{"formula": "SnBr2 (tin(II) bromide)", "sg": "Pnma", "xc": "r²SCAN+rVV10 shifted to the HSE06 gap", "RI (long-wavelength limit)": 2.38, "high-frequency relative permittivity": 5.65, "index of refraction at 589 nm": 2.53, "long-wavelength Δn": 0.102, "589 nm birefringence": 0.123, "νd": 11}